DFT results

According to SCAN+rVV10, Bi substituting for Ni in NiAl2O4 [I41/amd] (1 in 4) (remark: doubtful: it includes the strain energy of another functional's geometry) has an energy of substitution of 0.92 eV.
According to r2SCAN+rVV10, substitutional cobalt on the nickel site (site 3 of 3) in Ni₃PtO₆ [R3] (site fraction 1/12) has a total spin magnetic moment of the cell of 1 μB and a max. atomic spin moment ms of 2.406 μB.
According to r2SCAN, substitutional phosphorus on the boron site in Os₂LaB₂ [Fddd] (site fraction 1/12) has a lattice parameter a of 6.552 Å, a cell parameter along the b axis of 9.254 Å, a cell length c of 10.34 Å, an average nearest-neighbor distance at the 4-coordinate dopant site of 2.241 Å and an atomic volume change ΔΩ/Ω0 of 1.863 %.
According to PET-OMat-S (machine-learned potential), AlPt₄Sc₂Si [Amm2] has a lowest zone-center optical phonon frequency (negative if imaginary) of 66.87 cm^-1.